rhombohedral Al4Pt2Co(0001) surface (R-3m, No. 166), 20.3 Å slab by OFR2 (remark: doubtful: it includes the strain energy of another functional's geometry) => surface formation energy 1.50 J/m²
tetragonal ZnCd2SeTe2(100) surface (I-4m2, No. 119), 11.0 Å slab by Stillinger-Weber (force field) => surface formation energy 0.68 J/m²
tetragonal CuAu4(001) surface (I4/mmm, No. 139), 9.7 Å slab by EAM (force field) => surface formation energy 1.35 J/m² [experimental value: Cu0.2Au0.8 (alloy): mean surface energy 1.14 J/m² (1123 K)]
tetragonal Mo4W2Nb(100) surface (I4mm, No. 107), 7.9 Å slab by HSE06 (remark: doubtful: it includes the strain energy of another functional's geometry) => surface formation energy 3.98 J/m²
hexagonal GaZnMg(11-20) surface (P-6m2, No. 187), 10.8 Å slab by PET-OMat-S (machine-learned potential) => surface formation energy 0.67 J/m²
orthorhombic Sn4CuNiCa2(010) surface (Amm2, No. 38), 10.9 Å slab by PET-OMat-S (machine-learned potential) => surface formation energy 0.58 J/m²
orthorhombic AlZnLa(100) surface (Imm2, No. 44), 9.2 Å slab by HSE06 (remark: doubtful: it includes the strain energy of another functional's geometry) => surface formation energy 1.18 J/m²
tetragonal CoMn2V3(110) surface (P4/mmm, No. 123), 8.1 Å slab by PBEsol => surface formation energy 3.00 J/m²
tetragonal La5P4S(110) surface (I4/mmm, No. 139), 11.9 Å slab by HSE06 (remark: doubtful: it includes the strain energy of another functional's geometry) => surface formation energy 0.63 J/m²
triclinic Nb2Cu3O8(010) surface (P-1, No. 2), 14.4 Å slab by PBEsol (remark: not the ground state; doubtful) => surface formation energy 2.14 J/m²
PdNiIn2Bi (P3m1), (11-20) surface, 8.9 Å film by MACE-MPA-0 (machine-learned potential) => surface formation energy 0.58 J/m²
rhombohedral ZnCa(11-20) surface (R-3m, No. 166), 8.7 Å slab by HSEsol (remark: doubtful: it includes the strain energy of another functional's geometry) => surface formation energy 0.80 J/m²
rhombohedral ZnYAsO(11-20) surface (R-3m, No. 166), 3.9 Å slab by HISS (remark: doubtful: it includes the strain energy of another functional's geometry) => surface formation energy 0.83 J/m²
Pt(311) surface, 3.5 Å slab by MACE-MPA-0 (machine-learned potential) => surface formation energy 1.79 J/m² [experimental value: Pt (Fm-3m): mean surface energy 2.28 J/m² (polycrystal)]
rhombohedral InSc2S(11-20) surface (R-3m, No. 166), 7.1 Å slab by MACE-MPA-0 (machine-learned potential) => surface formation energy 1.00 J/m²
Hf4ZrC2N3 (C2/m), (110) surface, 9.1 Å film by r2SCAN => surface formation energy 3.29 J/m²
orthorhombic IrGe(110) surface (Pnma, No. 62), 9.0 Å slab by PET-MAD-S 1.6 (machine-learned potential) => surface formation energy 1.87 J/m²
monoclinic Al3Ga7(110) surface (C2/m, No. 12), 15.3 Å slab by r2SCAN => surface formation energy 0.61 J/m²
trigonal SnCuPdCo(11-20) surface (P3m1, No. 156), 7.8 Å slab by HSE06 (remark: doubtful: it includes the strain energy of another functional's geometry) => surface formation energy -1.09 J/m²
rhombohedral ZnCaPH(11-20) surface (R-3m, No. 166), 9.9 Å slab by r2SCAN => surface formation energy 0.82 J/m²
hexagonal GaZnTi(11-20) surface (P-6m2, No. 187), 8.4 Å slab by HSE06 (remark: doubtful: it includes the strain energy of another functional's geometry) => surface formation energy 1.46 J/m²
aragonite CaCO3 (Pnma), (001) surface, 4.0 Å film by HSE06 => surface formation energy 0.57 J/m² [experimental value: CaCO3 (R-3c): surface energy 0.23 J/m² (experimental)]
orthorhombic La2Sb(001) surface (Pnma, No. 62), 21.0 Å slab by WC (remark: doubtful: it includes the strain energy of another functional's geometry) => surface formation energy 1.00 J/m²
monoclinic CoSrGe2O6(001) surface (C2/c, No. 15), 10.5 Å slab by HSE06 => surface formation energy 0.88 J/m²